Computed values

Formula  Symmetry  System  Functional  Remark  Surface formation energy [J/m²]
YbTe(001)  Fm-3m  9.3 Å film  MACE-MPA-0 (machine-learned potential)  -  0.4
tetragonal HfO2(100)  -  10.8 Å film  GGA-PBE  -  0.9
SnS2(001)  Fd-3m  5.3 Å film  r²SCAN  -  0.4
Ca2N(10-11)  R-3m  9.1 Å film  WC  doubtful: it includes the strain energy of another functional's geometry  0.7
In3Ga2As5(100)  Imm2  8.4 Å film  SevenNet-l3i5 (machine-learned potential)  -  0.4
orthorhombic RuB2(100)  -  5.7 Å film  LDA  doubtful: it includes the strain energy of another functional's geometry  3.3
In4GaPAs4  I-4m2  (100) surface, 8.4 Å film  GGA-PBEsol  -  0.6
Mg3P2  Pn-3m  (111) surface, 13.9 Å film  PET-MAD-S 1.6 (machine-learned potential)  -  0.5
RuAuGe2(100)  Pmn21  3.7 Å film  PW91  doubtful: it includes the strain energy of another functional's geometry  0.8
NaCl-type AlAs(001)  -  10.5 Å film  PBE+D3(BJ)  doubtful: it includes the strain energy of another functional's geometry  0.7
TiNb3C2N2(11-20)  P-6m2  7.6 Å film  r²SCAN  -  3.1
VNbSe4  Cmmm  (100) surface, 4.3 Å film  LDA  doubtful: it includes the strain energy of another functional's geometry  0.9
AuInSn(11-20)  P3m1  5.6 Å film  PET-OMAD-S (machine-learned potential)  -  0.6
Si2CGe(11-20)  R3m  5.0 Å film  revPBE+D3(BJ)  doubtful: it includes the strain energy of another functional's geometry  1.1
InGaSb2(11-20)  P3m1  8.9 Å film  LAK  doubtful: it includes the strain energy of another functional's geometry  0.4
MgV2O6(010)  C2/m  5.2 Å film  GGA-PBE  -  0.3